Simulation summary

[G0W0@ωB97X-D3(BJ)//ωB97X-D3(BJ)] gaseous WOCl4(NCMe), name: (acetonitrile)tetrachlorooxotungsten (remark: not checked against measurements): ionisation energy of occupied level 1, counted from the highest, degenerate levels grouped = 10.4 eV, ionisation energy of occupied level 2, counted from the highest, degenerate levels grouped = 11.1 eV, ionisation energy of occupied level 3, counted from the highest, degenerate levels grouped = 11.3 eV, ionisation energy of occupied level 4, counted from the highest, degenerate levels grouped = 11.7 eV, ionisation energy of occupied level 5, counted from the highest, degenerate levels grouped = 12.6 eV, ionisation energy of occupied level 6, counted from the highest, degenerate levels grouped = 13.4 eV
[G0W0@ωB97X-D3(BJ)//ωB97X-D3(BJ)] gaseous TiCl2(NEtMe), name: dichloro(ethylmethylamido)titanium (remark: not checked against measurements): ionisation energy of occupied level 1, counted from the highest, degenerate levels grouped = 8.2 eV, ionisation energy of occupied level 2, counted from the highest, degenerate levels grouped = 9.5 eV, ionisation energy of occupied level 3, counted from the highest, degenerate levels grouped = 11.4 eV, ionisation energy of occupied level 4, counted from the highest, degenerate levels grouped = 11.5 eV, ionisation energy of occupied level 5, counted from the highest, degenerate levels grouped = 11.7 eV, ionisation energy of occupied level 6, counted from the highest, degenerate levels grouped = 12.3 eV
[G0W0@ωB97X-D3(BJ)//ωB97X-D3(BJ)] gaseous (CF3)2C=CH2, name: hexafluoroisobutene: ionisation energy of occupied level 1, counted from the highest, degenerate levels grouped = 12.1 eV, ionisation energy of occupied level 2, counted from the highest, degenerate levels grouped = 13.9 eV, ionisation energy of occupied level 3, counted from the highest, degenerate levels grouped = 15.2 eV, ionisation energy of occupied level 4, counted from the highest, degenerate levels grouped = 15.6 eV, ionisation energy of occupied level 5, counted from the highest, degenerate levels grouped = 15.9 eV, ionisation energy of occupied level 6, counted from the highest, degenerate levels grouped = 16.3 eV
[G0W0@ωB97X-D3(BJ)//ωB97X-D3(BJ)] gaseous TaF5(thf), name: pentafluoro(tetrahydrofuran)tantalum (remark: not checked against measurements): ionisation energy of occupied level 1, counted from the highest, degenerate levels grouped = 11.8 eV, ionisation energy of occupied level 2, counted from the highest, degenerate levels grouped = 13.3 eV, ionisation energy of occupied level 3, counted from the highest, degenerate levels grouped = 13.5 eV, ionisation energy of occupied level 4, counted from the highest, degenerate levels grouped = 13.7 eV, ionisation energy of occupied level 5, counted from the highest, degenerate levels grouped = 13.8 eV, ionisation energy of occupied level 6, counted from the highest, degenerate levels grouped = 14.1 eV
[G0W0@ωB97X-D3(BJ)//ωB97X-D3(BJ)] gaseous HfCl2(NEtMe), name: dichloro(ethylmethylamido)hafnium (remark: not checked against measurements): ionisation energy of occupied level 1, counted from the highest, degenerate levels grouped = 7.0 eV, ionisation energy of occupied level 2, counted from the highest, degenerate levels grouped = 9.2 eV, ionisation energy of occupied level 3, counted from the highest, degenerate levels grouped = 11.5 eV, ionisation energy of occupied level 4, counted from the highest, degenerate levels grouped = 11.7 eV, ionisation energy of occupied level 5, counted from the highest, degenerate levels grouped = 11.9 eV, ionisation energy of occupied level 6, counted from the highest, degenerate levels grouped = 12.3 eV
[G0W0@ωB97X-D3(BJ)//ωB97X-D3(BJ)] gaseous RuI(CO), name: carbonyliodoruthenium (remark: not checked against measurements; a ground state's spin is unsure): ionisation energy of occupied level 1, counted from the highest, degenerate levels grouped = 8.6 eV, ionisation energy of occupied level 2, counted from the highest, degenerate levels grouped = 8.8 eV, ionisation energy of occupied level 3, counted from the highest, degenerate levels grouped = 9.6 eV, ionisation energy of occupied level 4, counted from the highest, degenerate levels grouped = 10.0 eV, ionisation energy of occupied level 5, counted from the highest, degenerate levels grouped = 10.5 eV, ionisation energy of occupied level 6, counted from the highest, degenerate levels grouped = 10.8 eV
[G0W0@ωB97X-D3(BJ)//ωB97X-D3(BJ)] gaseous Mg(SiH3)2, name: bis(silyl)magnesium: ionisation energy of occupied level 1, counted from the highest, degenerate levels grouped = 8.7 eV
[G0W0@ωB97X-D3(BJ)//ωB97X-D3(BJ)] gaseous As(NEt2)2(OH), name: bis(diethylamino)(hydroxy)arsine: ionisation energy of occupied level 1, counted from the highest, degenerate levels grouped = 8.0 eV, ionisation energy of occupied level 2, counted from the highest, degenerate levels grouped = 8.7 eV, ionisation energy of occupied level 3, counted from the highest, degenerate levels grouped = 10.2 eV, ionisation energy of occupied level 4, counted from the highest, degenerate levels grouped = 10.9 eV, ionisation energy of occupied level 5, counted from the highest, degenerate levels grouped = 11.8 eV, ionisation energy of occupied level 6, counted from the highest, degenerate levels grouped = 12.1 eV
[G0W0@ωB97X-D3(BJ)//ωB97X-D3(BJ)] gaseous SnH(vinyl), name: hydrido(vinyl)tin: ionisation energy of occupied level 1, counted from the highest, degenerate levels grouped = 8.6 eV
[G0W0@ωB97X-D3(BJ)//ωB97X-D3(BJ)] gaseous WO2(NH2), name: amidodioxotungsten (remark: not checked against measurements): ionisation energy of occupied level 1, counted from the highest, degenerate levels grouped = 9.2 eV, ionisation energy of occupied level 2, counted from the highest, degenerate levels grouped = 11.2 eV, ionisation energy of occupied level 3, counted from the highest, degenerate levels grouped = 11.4 eV, ionisation energy of occupied level 4, counted from the highest, degenerate levels grouped = 11.9 eV, ionisation energy of occupied level 5, counted from the highest, degenerate levels grouped = 12.7 eV, ionisation energy of occupied level 6, counted from the highest, degenerate levels grouped = 13.1 eV
[G0W0@ωB97X-D3(BJ)//ωB97X-D3(BJ)] gaseous AsOCl2, name: dichlorooxoarsenic (remark: not checked against measurements): ionisation energy of occupied level 1, counted from the highest, degenerate levels grouped = 10.8 eV, ionisation energy of occupied level 2, counted from the highest, degenerate levels grouped = 11.7 eV, ionisation energy of occupied level 3, counted from the highest, degenerate levels grouped = 11.8 eV, ionisation energy of occupied level 4, counted from the highest, degenerate levels grouped = 12.1 eV, ionisation energy of occupied level 5, counted from the highest, degenerate levels grouped = 12.4 eV, ionisation energy of occupied level 6, counted from the highest, degenerate levels grouped = 12.5 eV
[G0W0@ωB97X-D3(BJ)//ωB97X-D3(BJ)] gaseous HfH3(SH), name: trihydrido(sulfanyl)hafnium (remark: not checked against measurements): ionisation energy of occupied level 1, counted from the highest, degenerate levels grouped = 10.6 eV, ionisation energy of occupied level 2, counted from the highest, degenerate levels grouped = 11.1 eV, ionisation energy of occupied level 3, counted from the highest, degenerate levels grouped = 11.3 eV, ionisation energy of occupied level 4, counted from the highest, degenerate levels grouped = 12.6 eV, ionisation energy of occupied level 5, counted from the highest, degenerate levels grouped = 14.5 eV, ionisation energy of occupied level 6, counted from the highest, degenerate levels grouped = 22.4 eV
[G0W0@ωB97X-D3(BJ)//ωB97X-D3(BJ)] gaseous TaHF4, name: tetrafluorohydridotantalum (remark: not checked against measurements): ionisation energy of occupied level 1, counted from the highest, degenerate levels grouped = 12.9 eV, ionisation energy of occupied level 2, counted from the highest, degenerate levels grouped = 15.4 eV, ionisation energy of occupied level 3, counted from the highest, degenerate levels grouped = 15.7 eV, ionisation energy of occupied level 4, counted from the highest, degenerate levels grouped = 15.8 eV, ionisation energy of occupied level 5, counted from the highest, degenerate levels grouped = 16.2 eV, ionisation energy of occupied level 6, counted from the highest, degenerate levels grouped = 16.8 eV
[G0W0@ωB97X-D3(BJ)//ωB97X-D3(BJ)] gaseous SiH3Br, name: bromosilane: ionisation energy of occupied level 1, counted from the highest, degenerate levels grouped = 11.0 eV, ionisation energy of occupied level 2, counted from the highest, degenerate levels grouped = 13.0 eV, ionisation energy of occupied level 3, counted from the highest, degenerate levels grouped = 13.6 eV, ionisation energy of occupied level 4, counted from the highest, degenerate levels grouped = 18.5 eV
[G0W0@ωB97X-D3(BJ)//ωB97X-D3(BJ)] gaseous SbFCl, name: chlorofluoroantimony (remark: not checked against measurements): ionisation energy of occupied level 1, counted from the highest, degenerate levels grouped = 8.7 eV, ionisation energy of occupied level 2, counted from the highest, degenerate levels grouped = 11.7 eV, ionisation energy of occupied level 3, counted from the highest, degenerate levels grouped = 12.0 eV, ionisation energy of occupied level 4, counted from the highest, degenerate levels grouped = 12.1 eV, ionisation energy of occupied level 5, counted from the highest, degenerate levels grouped = 12.3 eV, ionisation energy of occupied level 6, counted from the highest, degenerate levels grouped = 12.6 eV
[G0W0@ωB97X-D3(BJ)//ωB97X-D3(BJ)] gaseous GaMe2Et, name: ethyldimethylgallium: ionisation energy of occupied level 1, counted from the highest, degenerate levels grouped = 9.3 eV